{"compound": "the reactant complex of the gas-phase abstraction Ru(C2H5)Cp(CO)2 + F → Ru(CH3CH)Cp(CO)2 + HF", "system": "doublet", "method": "ωB97M-V//ωB97X-D3(BJ)", "remark": "not checked against measurements", "enthalpy at 298 K relative to the separated reactants [kJ/mol]": -158.8}
{"compound": "structurally amorphous Ti45B30N25", "system": "amorphized by a melt-quench cycle", "method": "r²SCAN on PBEsol geometries", "remark": "some light atoms bonded to each other; a learned potential made the glass", "rough share of the projected density of states at the Fermi level (on Ti) [%]": 89, "rough share of the projected density of states at the Fermi level (on B) [%]": 6, "rough share of the projected density of states at the Fermi level (on N) [%]": 5}
{"compound": "(111)-oriented CoSi2 with a bare surface ending in the atomic planes Si, Co, Si", "system": "surface Co atom (bonded to 7 Si, and to Sn of the adsorbate; 0.5 Å below the adsorbate-free surface's top heavy atom) beside reacted SnCl4 (split into Cl2Sn (on Co and Si) and 2 × Cl (on Co and Si)), adsorbed at an areal density of 0.91/nm²", "method": "RPBE ΔSCF on r²SCAN+rVV10 geometries", "remark": "its lab check passed, but had no case like this; its calibration, in a metal, may not carry over; other products may be lower", "core-level Co 2p3/2 binding energy (from the Fermi level, calibrated to one measured line) [eV]": 778.82}
{"compound": "In-Ga-Zn oxide (amorphous, 3:1:1 metal atomic ratio)", "system": "Zn atom (bonded to 4 O; 3.62 Å from the defect) at an O vacancy holding one H (charge +1; as H on metal; the missing O was bonded to 3 In and 1 Zn; nearest metals In at 2.1 Å, In at 2.2 Å, Zn at 2.6 Å, In at 2.7 Å and Zn at 2.9 Å)", "method": "HSE06 on r²SCAN geometries", "remark": "such values missed their lab check; a learned potential made the glass", "quadrupole coupling C_Q of ⁶⁷Zn [MHz]": 15.0}